First-principles data

Compound & Case & Functional & Remark & ΔE$_{ads}$ relative to ½ Al$_2$Cl$_6$(g) [eV] \\
\hline
AlCl3 adsorbed on an α-cristobalite SiO2(101) slab carrying 4.9 OCH3 per nm² & intact molecule, surface coverage 0.61 nm^-2 & rev-vdW-DF2//r2SCAN+rVV10 & not checked against measurements; at best metastable, as a reacted form is lower in r2SCAN+rVV10 & -0.75 \\
AlCl3 adsorbed on a bare amorphous Al2O3 slab & intact molecule, surface coverage 0.90 nm^-2 & rev-vdW-DF2//r2SCAN+rVV10 & not checked against measurements; partly dissociated, with a bond stretched by over 18%; one small patch, and a learned potential made the glass; a bond of the surface opens & -2.67 \\